{"compound": "hexagonal Ni₂SnCuIn₂", "space_group": "P6̄m2", "method": "r2SCAN", "mass per unit volume [g/cm³]": 8.499, "average distance from each atom to its closest neighbor [Å]": 2.623, "a [Å]": 4.581, "unit cell dimension c [Å]": 5.690, "average distance from the Sn site to its 11 nearest neighbors [Å]": 2.912}
{"compound": "monoclinic C₅H₅BO₄", "space_group": "P2₁/c", "system": "-1.2% biaxial strain parallel to (001)", "method": "GW (G₀W₀@r2SCAN)", "calculated E_gap [eV]": 5.2}
{"compound": "orthorhombic mercury(II) oxide", "system": "uniaxial strain ε = +1.5% along [100]", "method": "r2SCAN+rVV10", "m_e* [m_0]": 1.24}
{"compound": "MnFePdNi", "space_group": "P2/m", "method": "PBEsol", "remark": "not the ground state", "DOS within ~0.2 eV of E_F [states/eV per atom]": 0.845, "Fermi velocity averaged over the Fermi surface [10⁵ m/s]": 3.217, "spin polarization near the Fermi level [%]": -45.85, "Voigt–Reuss–Hill shear modulus [GPa]": 78.35, "E_VRH [GPa]": 204.3, "highest spin magnetic moment among all atomic sites [Bohr magnetons]": 3.378}
{"compound": "trigonal ScNb₃C₂P₂", "space_group": "P3m1", "system": "uniaxial strain ε = +0.5% along [11̄00]", "method": "SG4", "DOS within ~0.2 eV of E_F [states/eV per atom]": 0.231}
{"compound": "TiGe", "space_group": "Cmmm", "method": "HSE06", "average volume per atom [Å^3/atom]": 16}
{"compound": "cubic TaPt₃", "space_group": "Pm3̄m", "system": "+2% biaxial strain parallel to (110)", "method": "r2SCAN", "remark": "doubtful", "strain energy E_s [meV atom⁻¹]": 13.95}
{"compound": "cubic indium monosulfide", "space_group": "F4̄3m", "system": "pressure: 1.5 GPa", "method": "HSE06", "DOS within ~0.2 eV of E_F [states/eV per atom]": 0.452, "Fermi velocity averaged over the Fermi surface [10⁵ m/s]": 6.099, "H − H(I4/mmm) [meV atom⁻¹]": 404.2}
{"compound": "rhombohedral IrIn₆O₁₂", "space_group": "R3̄", "system": "uniaxial strain ε = +0.5% along [0001]", "method": "r2SCAN", "average volume per atom [Å^3/atom]": 12}
{"compound": "triclinic C₁₄H₁₂O₈S₄", "space_group": "P1̄", "system": "-2% biaxial strain parallel to (001)", "method": "r2SCAN+D3(BJ)", "hole conductivity effective mass (directional harmonic mean) [m_0]": 2.049}
{"compound": "orthorhombic Sr₂Au₃Ag₄", "space_group": "Fmmm", "system": "uniaxial strain ε = +0.75% along [001]", "method": "PBEsol", "calculated E_gap [eV]": 0.0}
{"compound": "monoclinic Ni₄Au₃In₃", "space_group": "P2/m", "method": "PBEsol", "K_0 [GPa]": 134}
{"compound": "tetragonal Au₁₂InSn₂", "space_group": "I4/m", "method": "PBEsol", "DOS within ~0.4 eV of E_F [states/eV per atom]": 0.265}
{"compound": "Au3PdIn2", "space_group": "P3m1", "method": "v2-sregTM", "DOS within ~0.2 eV of E_F [states/eV per atom]": 0.315}
{"compound": "orthorhombic Ti₃Ag₃Au", "space_group": "Cmmm", "system": "-1.6% biaxial strain parallel to (010)", "method": "PET-OMat-S (machine-learned potential)", "average volume per atom [Å^3/atom]": 17}
{"compound": "orthorhombic Ge₄SeTe₃", "space_group": "Pmc2₁", "system": "+3% biaxial strain parallel to (001)", "method": "HSE06", "calculated lowest direct band-gap energy E_dir [eV]": 0.865}